{"compound": "LiInSe2 (lithium indium diselenide)", "space_group": "R-3m", "system": "(11-20) surface plane, film 11.7 angstroms in thickness", "method": "HISS", "remark": "doubtful: it includes the strain energy of another functional's geometry", "surface energy [J/m²]": 0.41}